Calculated properties

Formula	Theory	Remark	Reaction barrier referenced to the separately adsorbed reactants [eV]
MoF6* + B* -> MoF5* + BF* on Mo (111)	RPBE//rev-vdW-DF2	the path may rise further; only an estimate, as no saddle converged	0.60
CH2C(O)CHC(CH2)O* + O* -> CH2C(O)CHC(CH)O* + OH* on Ru (10-11)	RPBE//rev-vdW-DF2	-	1.84
Rh(CH2CHCHCH2)(ad) + O(ad) → Rh(ad) + CH2CHCHCH2O(ad) on Rh(111)	rev-vdW-DF2	this method missed its lab check; the saddle is only one stage's, and another may be higher; DFT didn't follow the whole path	1.53